Computed values

compound	space group	theory	result
triclinic Mn₂BiNa₃O₆	P1̄	r2SCAN+U+rVV10	ρ 5.51 g/cm³; E_compound − E_competing phases 87 meV per atom
A15 IrNb₃	-	DFT-r2SCAN	formation energy from the elements -0.49 eV per atom